[hybrid DFT (HSE06)] an O vacancy near the interface of amorphous HfO2 on amorphous In3GaZn2O8, 0.5 Å into the amorphous In3GaZn2O8 from interface 2 (remark: one site in one model; one charge is only metastable; the defect moves or rebonds away from this site; a lower structure may be missing; this method missed its lab check): ε(+2/+1) − E_VBM, a-In₃GaZn₂O₈ = 3.85 eV
[TASK] extra H atom at an interstitial site near the amorphous Al₂O₃/amorphous In₃GaZn₂O₈ interface, amorphous Al₂O₃ layer, 0.2 Å away from interface 2, bonded to 1 oxygen when the charge is +1 and to 1 gallium when it is -1 (remark: one site in one model; one charge is only metastable; its depth differs with its charge; the same calculation in HSE06 missed its lab check): ε(+1/-1) − E_VBM, a-In₃GaZn₂O₈ = 2.67 eV